[rigid-ion Morse (force field)] SnSiO4 [P2], -3% uniaxial strain along [010]: energy relative to the unstrained cell = 1.128 meV/atom, uniaxial stress, positive in tension = -0.712 GPa
[AM05] WGeSi [#38], -1% uniaxial strain along [010]: energy relative to the unstrained cell = 1.913 meV/atom, uniaxial stress, positive in tension = -4.466 GPa
[CHGNet 0.3.0 (machine-learned potential)] Mn6O [#162], +0.5% uniaxial strain along [0001] (remark: doubtful: it relaxed to a cell whose proportions differ from the given one's by over 8%): energy relative to the unstrained cell = 0.196 meV/atom, uniaxial stress, positive in tension = 1.179 GPa
[r²SCAN+D3(BJ)] ZrTiS3Se [P3m1], +2% uniaxial strain along [11-20]: energy relative to the unstrained cell = 3.153 meV/atom, uniaxial stress, positive in tension = 2.451 GPa
[DFT-PBEsol] Fe9PtPdNi [#38], -3% biaxial strain in the (100) plane (remark: doubtful): energy relative to the unstrained cell = 8.961 meV/atom
[BLYP] Fe3NiN [Pm-3m], +0.75% uniaxial strain along [110] (remark: doubtful: it includes the strain energy of another functional's geometry): energy relative to the unstrained cell = -2.396 meV/atom
[GFN1-xTB (tight binding)] PtS2 [#164], +3% uniaxial strain along [1-100], other dimensions held: energy relative to the unstrained cell = -52.07 meV/atom, uniaxial stress, positive in tension = 0.988 GPa
[DFT-PBE] quartz-type GaAsO4, -2% biaxial strain in the (0001) plane: energy relative to the unstrained cell = 2.683 meV/atom, mean in-plane stress, positive in tension = -1.242 GPa
[rVV10] Ge2InSbTe5 [P3m1], -3% uniaxial strain along [1-100]: energy relative to the unstrained cell = 3.480 meV/atom, uniaxial stress, positive in tension = -1.174 GPa
[PET-MAD-S 1.6 (machine-learned potential)] W2CuAl5 [#123], -1.6% biaxial strain in the (110) plane: energy relative to the unstrained cell = 9.568 meV/atom, mean in-plane stress, positive in tension = -6.746 GPa
[PET-MAD-S 1.6 (machine-learned potential)] ZrTaWSi6 [P2], -1.5% uniaxial strain along [010]: energy relative to the unstrained cell = 3.766 meV/atom, uniaxial stress, positive in tension = -5.524 GPa
[DFT-PBEsol] double perovskite Ba2YNbO6, -1.5% biaxial strain in the (110) plane: energy relative to the unstrained cell = 6.099 meV/atom, mean in-plane stress, positive in tension = -4.508 GPa